Calculated properties

At the transition-state theory on RPBE with r²SCAN+rVV10's prefactor level, an isolated Cl adatom on Ta(110) (remark: the same calculation in r2SCAN+rVV10 missed its lab check on barriers) shows an adatom hop rate per path along the easy diffusion direction at 25 °C of 4.1e+07 s⁻¹, an adatom hop rate per path along the easy diffusion direction at 100 °C of 3.4e+08 s⁻¹, an adatom hop rate per path along the easy diffusion direction at 250 °C of 3.9e+09 s⁻¹ and an adatom hop rate per path along the easy diffusion direction at 400 °C of 1.5e+10 s⁻¹.

According to r²SCAN with semicore states, an In atom (bonded to 5 O at 2.08 to 2.31 Å) in amorphous InGaZnO4 (a-InGaZnO4) (defect-free quenched configuration #1) (remark: such values missed their lab check, which had only other elements; a learned potential made the glass) has a ¹¹⁵In quadrupolar coupling constant C_Q of -280 MHz.